We ran r2SCAN+rVV10 on MgGa2SiAs4 (space group Pmn21, #31) and found that its magnetic moment is 0.00 μB/atom.

When (H3O)NO3 (space group R-3) is calculated with r2SCAN+rVV10, the shear modulus is 6 GPa and the elastic modulus is 15 GPa.

We ran r2SCAN on the GdFeCoNi3(120) surface (space group Amm2, #38) and found that its electron work function is 3.93 eV.

We ran r2SCAN on the (101) surface of Ti2Mo2C3 (space group C2/m) and found that its surface energy per unit area is 2.21 J/m^2.